{"compound": "BaMgGa3", "space_group": "I-4m2", "system": "(100) surface, 9.0 Å film", "method": "DFT-HSE06", "work function φ [eV]": 3.4}